Q: What does HSE06 on r2SCAN geometries give for a Zn atom (bonded to 4 O at 1.92 to 2.12 Å) in amorphous Ga-Zn oxide (Ga:Zn = 1:1) (defect-free, quenched sample 7) (remark: such values missed their lab check; a learned potential made the glass)?
A: The C_Q(⁶⁷Zn) is -21.2 MHz.

Task: estimate the r2SCAN result for a Zn atom (bonded to 4 O; 3.33 Å from the defect) at an O vacancy (charge 0; the missing O was bonded to 2 In and 2 Zn; nearest metals In at 1.5 Å, Zn at 2.0 Å, In at 2.5 Å, Zn at 2.5 Å and Zn at 3.3 Å) in amorphous In-Zn oxide (In:Zn = 1:5) (remark: such values missed their lab check; a learned potential made the glass; includes a lasting rearrangement of the glass).
Answer: C_Q(⁶⁷Zn) 20.4 MHz and electric-field-gradient (EFG) asymmetry η 0.34

Q: What does r2SCAN give for a Zn atom (bonded to 4 O; 2.96 Å from the defect) at an O vacancy with one H 3.9 Å away (charge -1; as H on metal; the missing O was bonded to 1 Ga and 3 Zn; the metals nearest to the vacant site are Zn at 1.5 Å, Zn at 1.6 Å, Zn at 1.8 Å, Zn at 2.0 Å and Zn at 3.3 Å) in amorphous Ga-Zn-O with Ga:Zn = 1:2 (remark: such values missed their lab check; a learned potential made the glass; metals trap two of the electrons, and in HSE06 such forms are almost never as stable as charge +1)?
A: The C_Q(⁶⁷Zn) is 20.6 MHz and the electric-field-gradient (EFG) asymmetry η is 0.84.

Task: estimate the LAK on r2SCAN geometries result for a Zn atom (bonded to 4 O; 3.75 Å from the defect) at an O vacancy (charge 0; the missing O was bonded to 4 Zn; nearest metals Zn at 1.3 Å, Zn at 1.7 Å, Zn at 1.8 Å, Zn at 2.9 Å and Zn at 3.5 Å) in amorphous Ga-Zn-O with Ga:Zn = 1:5 (remark: such values missed their lab check; a learned potential made the glass; the sign means little, as η is near 1).
Answer: C_Q(⁶⁷Zn) 20.5 MHz

Q: What does r2SCAN give for a Zn atom (bonded to 4 O; 3.12 Å from the defect) at an O vacancy (charge 0; the missing O was bonded to 4 Zn; nearest metals Zn at 1.4 Å, Zn at 1.6 Å, Zn at 1.7 Å, Zn at 2.3 Å and Zn at 3.1 Å) in amorphous In-Zn oxide (In:Zn = 1:2) (remark: such values missed their lab check; a learned potential made the glass; the sign means little, as η is near 1)?
A: The C_Q(⁶⁷Zn) is -13.4 MHz and the electric-field-gradient (EFG) asymmetry η is 0.99.

Q: What does HSE06 on r2SCAN geometries give for a Zn atom (bonded to 4 O at 1.95 to 2.03 Å) in amorphous In-Zn-O with In:Zn = 1:3 (defect-free, quenched sample 6) (remark: such values missed their lab check; a learned potential made the glass)?
A: The C_Q(⁶⁷Zn) is -21.6 MHz.

Task: estimate the r2SCAN result for a Zn atom (bonded to 4 O; 3.47 Å from the defect) at interstitial H (charge -1; as a hydroxyl; nearest metals Zn at 2.5 Å, Ga at 2.7 Å, Zn at 2.7 Å, In at 2.9 Å and In at 2.9 Å) in amorphous mixed oxide of indium, gallium and zinc in the atomic proportions 2:1:3 (remark: such values missed their lab check; a learned potential made the glass; it may ionize in a larger cell; metals trap two of the electrons, and in HSE06 such forms are almost never as stable as charge +1; includes a lasting rearrangement of the glass).
Answer: C_Q(⁶⁷Zn) 29.2 MHz and electric-field-gradient (EFG) asymmetry η 0.72

Task: estimate the r2SCAN result for a Zn atom (bonded to 4 O at 1.91 to 2.08 Å) in amorphous mixed oxide of indium, gallium and zinc in the atomic proportions 1:3:6 (defect-free, quenched sample 6) (remark: such values missed their lab check; a learned potential made the glass).
Answer: C_Q(⁶⁷Zn) -22.9 MHz and electric-field-gradient (EFG) asymmetry η 0.78

Task: estimate the HSE06 on r2SCAN geometries result for a Zn atom (bonded to 5 O at 1.97 to 2.26 Å) in amorphous mixed oxide of indium, gallium and zinc in the atomic proportions 1:1:2 (defect-free, quenched sample 8) (remark: such values missed their lab check; a learned potential made the glass).
Answer: C_Q(⁶⁷Zn) 28.5 MHz